DFT results

| compound | space group | system | functional | remark | result |
|---|---|---|---|---|---|
| InAl7As7Sb | Cm | neutral As vacancy (site 3 of 7), 48-atom cell, from the pure elements | DFT-PBEsol | doubtful | ΔEf 3.9 eV |
| Hf3N4 | R-3m | - | hybrid DFT (HSE06) | - | ΔHf -1.6 eV/atom |
| MoCaO4 | I41/amd | (110) slab, 7.8 Å thick layer | DFT (r2SCAN) | - | surface energy per unit area 0.6 J m-2 |
| Bi2Ag3CuO6 | Pc | - | DFT (r2SCAN) | - | ΔHf -0.7 eV/atom |
| Zr3S2Se4 | R3 | - | rev-vdW-DF2 | - | ΔHf -1.5 eV/atom |
| CaIrO3-type ZnNaF3 | - | neutral zinc-on-sodium antisite, 30 atoms per supercell | r2SCAN+rVV10 | - | net spin magnetisation per cell 0.926 μB; largest atomic spin magnetic moment 0.350 μB |
| Ti2LaBaO6 | P4/mmm | neutral titanium vacancy, 30 atoms per supercell | DFT-PBEsol | - | electronic density of states near the Fermi level (within about 0.4 eV) 0.405 states/eV per atom |
| delafossite YCuO2 | R-3m | W substituting for Cu, 1 in 13 | DFT (r2SCAN) | - | substitution energy E_sub 3.1 eV |
| Ga5InP2As4 | Cm | - | B3PW91 | - | calculated largest Eg near the Fermi energy 1.817 eV; calculated HOMO-LUMO gap 1.817 eV |
| Co6MgP4 | P-6m2 | sulfur atom occupying a phosphorus lattice site (9-fold site), 1 out of 12 | r2SCAN+SOC | doubtful: it includes the strain energy of another functional's geometry | substitution energy E_sub 1.4 eV |
| 1T-SnS2 | - | 2D sheet, layer number N = 1 | PBEsol+D3 | - | electron effective mass m* 0.35 m₀ |
| Pt4CaGe2 | P42/mnm | (001) slab, 3.9 Å thick layer | DFT-PBEsol | - | surface energy per unit area 1.4 J m-2 |
| PdTa | P4/mmm | (110) slab, 3.9 Å thick layer | DFT-PBEsol | - | WF 4.3 eV |
| AlLiRb2H6 | P-3m1 | neutral lithium vacancy, 60-atom supercell, referenced to the pure elements | hybrid DFT (HSE06) | doubtful: it includes the strain energy of another functional's geometry | ΔEf 3.5 eV |
| MgSrSi | Pnma | (100) slab, 3.9 Å thick layer | HSE12s | doubtful | WF 3.1 eV |
| Mg4SiGeO8 | F-43m | - | DFT-PBEsol | - | B0 174 GPa |
| Ga2PtHf2 | C2/m | - | DFT-PBEsol | - | B0 150 GPa |
| Au3LaAs2 | P-1 | (100) slab, 8.4 Å thick layer | HSEsol | - | calculated energy band gap 0.0 eV |
| KHfO3 | C2/m | - | DFT (r2SCAN) | - | B0 113 GPa |
| CuNiMo | P-6m2 | (11-20) slab, 10.2 Å thick layer | DFT (LDA) | doubtful: it includes the strain energy of another functional's geometry | surface energy per unit area 3.0 J m-2 |
| Pb3Y | Pm-3m | - | DFT-PBEsol | doubtful | electronic density of states near the Fermi level (within about 0.4 eV) 0.504 states/eV per atom |
| Ti4Ni2P3 | Amm2 | (010) surface, 5.4 Å film | DFT (r2SCAN) | - | calculated energy band gap 0.0 eV |
| Ag8CuSn2 | C2/m | - | DFT-PBEsol | - | electronic density of states near the Fermi level (within about 0.4 eV) 0.280 states/eV per atom |
| SnPb4S3Se2 | Imm2 | (010) slab, 11.9 Å thick layer | revTPSS | doubtful: it includes the strain energy of another functional's geometry | surface energy per unit area 0.2 J m-2 |